Calculated properties

Within AM05, tetragonal K3NO3 (#108) is found to have a theoretical widest gap near the Fermi level of 2.235 eV and a theoretical gap between filled and empty levels of 0.229 eV.
Within DFT-PBEsol, the (110) surface of CoCu3Al4 (P4/mmm) (8.2 Å film) is found to have a net moment of 0.03 μB/atom.